{"compound": "α-Al₂O₃", "system": "Ir_Al, charge -3, spin 1/2, about C1 symmetry, nucleus: Al with 6 O at 1.84 to 1.97 Å, 4.44 Å from the atom with the most spin", "method": "HSE06", "remark": "this charge is never the stable one; the isotropic part lacks core polarization", "smallest-magnitude principal component of A(²⁷Al) [MHz]": 21.2, "intermediate-magnitude principal component of A(²⁷Al) [MHz]": 21.3, "principal ²⁷Al hyperfine coupling of largest magnitude [MHz]": 25.7}
{"compound": "cubic O₃Y₂", "system": "N_O, μ_tot(q = +4) = 1 μB, μ_tot(q = +3) = 2 μB, q = +3 in a metastable atomic configuration", "method": "HISS", "remark": "it has rearranged away from the named sites; one charge is never the lowest (negative U); a lower electronic state was found; the host also self-traps holes; such values missed their lab check", "free-to-bound emission linewidth at 0 K (hole capture in charge state +3) [eV]": 0.50}